Calculated properties

Q: What does r2SCAN give for a neutral Te-on-Cd antisite (Te_Cd) in PbCdTe₂ (R-3m, No. 166) (28-atom cell)?
A: The density of states within about 0.4 eV of the Fermi energy is 0.252 states/eV per atom.

Task: estimate the PBE result for a neutral N vacancy (V_N) (site 1 of 4) in Ga₃N₂P (P3m1, No. 156) (36-atom cell).
Answer: density of states within about 0.4 eV of the Fermi energy 0.140 states/eV per atom

Q: What does GFN1-xTB (tight binding) give for a neutral Se vacancy (V_Se) (next to 3 Nb) in NbWSe₄ (P-6m2, No. 187) (24-atom cell) (remark: doubtful: it relaxed to a cell whose proportions differ from the given one's by over 8%)?
A: The density of states within about 0.4 eV of the Fermi energy is 0.473 states/eV per atom.

Q: What does PBE give for Hf2TaC3 (I4/mmm)?
A: The density of states within about 0.4 eV of the Fermi energy is 0.217 states/eV per atom.

Q: What does TPSS give for a neutral W-on-Sb antisite (W_Sb) in WZrSb₂Cl₂ (P-6m2, No. 187) (24-atom cell)?
A: The density of states within about 0.4 eV of the Fermi energy is 0.300 states/eV per atom.

Task: estimate the LDA result for Ti₃AlC (Pm-3m, No. 221).
Answer: density of states within about 0.4 eV of the Fermi energy 0.691 states/eV per atom

Q: What does PBEsol give for a Ni substitutional on Ir (Ni_Ir) in TaIrSi (Pnma, No. 62) (1 in 8)?
A: The density of states within about 0.4 eV of the Fermi energy is 0.348 states/eV per atom.

Q: What does PBE+D3(BJ) give for a Sb substitutional on Te (Sb_Te) in Pt₂S₂SeTe (Pm, No. 6) (1 in 8) (remark: doubtful: the average over energy may be far from the value at the Fermi level itself, and can even change the other way)?
A: The density of states within about 0.4 eV of the Fermi energy is 0.241 states/eV per atom.

Task: estimate the PBEsol result for Ti₃C₂Ge (P6₃/mmc, No. 194).
Answer: density of states within about 0.4 eV of the Fermi energy 0.298 states/eV per atom

Q: What does r2SCAN give for a neutral Mo vacancy (V_Mo) in TiMoN₂ (P-6m2, No. 187) (36-atom cell)?
A: The density of states within about 0.4 eV of the Fermi energy is 0.414 states/eV per atom.

Task: estimate the LDA result for S substituting for Se in Cu2TlSe2 (I4/mmm) (25% S).
Answer: density of states within about 0.4 eV of the Fermi energy 0.509 states/eV per atom

Q: What does LAK give for an Ag substitutional on Rh (Ag_Rh) (14-fold site) in Li₂ZrRh₄Bi (R-3m, No. 166) (25% Ag)?
A: The density of states within about 0.4 eV of the Fermi energy is 0.421 states/eV per atom.

Task: estimate the LDA result for a neutral Co-on-Si antisite (Co_Si) (next to 2 Co, 2 Ni and 6 Si) in CoNi₃Si₈ (Pmmm, No. 47) (24-atom cell).
Answer: density of states within about 0.4 eV of the Fermi energy 0.399 states/eV per atom, spin polarization around the Fermi energy -14.90 %, total spin magnetic moment of the cell 1.222 Bohr magnetons and largest atomic spin magnetic moment 0.911 Bohr magnetons

Task: estimate the optB86b-vdW result for a neutral Ge interstitial in GaSiGe2 (P1) (32-atom cell).
Answer: density of states within about 0.4 eV of the Fermi energy 0.365 states/eV per atom

Task: estimate the PBEsol result for Mn₂IrPd (C2/m, No. 12).
Answer: density of states within about 0.4 eV of the Fermi energy 0.991 states/eV per atom and largest atomic spin magnetic moment 3.007 Bohr magnetons

Q: What does PBE give for WVN₂ (P6₃/mmc, No. 194)?
A: The density of states within about 0.4 eV of the Fermi energy is 0.301 states/eV per atom.

Q: What does r2SCAN give for a neutral Mn vacancy in MnPtSb (F-43m) (24-atom cell)?
A: The density of states within about 0.4 eV of the Fermi energy is 0.400 states/eV per atom, the spin polarization around the Fermi energy is 19.43 %, the total spin magnetic moment of the cell is 28.35 Bohr magnetons and the largest atomic spin magnetic moment is 4.120 Bohr magnetons.

Task: estimate the GFN1-xTB (tight binding) result for Cl substituting for Se in a sheet of NbWS3Se (25% Cl).
Answer: density of states within about 0.4 eV of the Fermi energy 0.495 states/eV per atom

Task: estimate the PBEsol result for an Y substitutional on La (Y_La) in LaAu (Cmcm, No. 63) (1 in 12).
Answer: density of states within about 0.4 eV of the Fermi energy 0.811 states/eV per atom

Q: What does PBEsol give for a Zr substitutional on Hf (Zr_Hf) (next to 5 C and 1 N) in Hf₆C₅N (C2/m, No. 12) (16.7% Zr)?
A: The density of states within about 0.4 eV of the Fermi energy is 0.151 states/eV per atom.

Task: estimate the MS2 result for Li₂₁AlGa₁₃ (R3, No. 146).
Answer: density of states within about 0.4 eV of the Fermi energy 0.178 states/eV per atom

Task: estimate the MS2 result for Ba substituting for K in KAu5 (P6/mmm) (1 in 6).
Answer: density of states within about 0.4 eV of the Fermi energy 0.250 states/eV per atom

Q: What does PBEsol give for CuAl2-type CrSb2 (I4/mcm)?
A: The density of states within about 0.4 eV of the Fermi energy is 0.674 states/eV per atom, the spin polarization around the Fermi energy is 18.96 % and the largest atomic spin magnetic moment is 1.983 Bohr magnetons.
Experimentally, CrSb2 (marcasite/loellingite type, Pnnm) has an ordered moment of 1.94 μB (for Cr, 4 K, neutron diffraction).

Q: What does PBEsol give for a neutral Nb vacancy (V_Nb) (next to 2 C and 4 N) in Nb₄CN₃ (Fmm2, No. 42) (24-atom cell)?
A: The density of states within about 0.4 eV of the Fermi energy is 0.329 states/eV per atom.